Calculated properties

We ran DFT-HSE06 on the (10-10) surface of Hf2Co3Ge (space group P63/mmc) (8.6 Å film) (remark: doubtful: it includes the strain energy of another functional's geometry) and found that its surface energy per unit area is 2.6 J/m^2. When the (001) surface of monoclinic germanium oxide (7.0 Å film) is calculated with DFT-PBEsol, the surface energy per unit area is 1.3 J/m^2. When the (110) surface of HfZr$_{2}$TiN$_{4}$ (space group P4mm) (6.7 Å film) is calculated with r2SCAN+SOC (remark: doubtful: it includes the strain energy of another functional's geometry), the surface energy per unit area is 1.5 J/m^2. When the (101) surface of Mg$_{4}$ZrAg$_{5}$ (space group P4/mmm) (12.4 Å film) is calculated with DFT-HSE06 (remark: doubtful: it includes the strain energy of another functional's geometry), the surface energy per unit area is 1.1 J/m^2.